{"formula": "SrAgAsO4", "sg": "Cmcm", "case": "same cell size and shape as CaAgAsO4", "xc": "hybrid DFT (HSE06)", "calculated min. direct gap [eV]": 4.214}
{"formula": "Ir-Sn compound Ir7Sn", "sg": "Fm-3m", "xc": "hybrid DFT (HSE06)", "remark": "without LO-TO splitting", "highest Γ-point phonon frequency [1/cm]": 227}